First-principles data

a free-standing (001) slab of polar orthorhombic (Pca21) HfO2 with 6 cation layers (c as the polar axis, negative surface decorated with H⁺ and positive surface with OH⁻, 1 of each per 1×2 cell of area 52 Å²) was studied in HSE06 on r²SCAN+rVV10 geometries (remark: not checked against measurements; sensitive to the arrangement of H), where its vacuum level of the positively polarized surface relative to the negatively polarized surface equals 0.80 eV.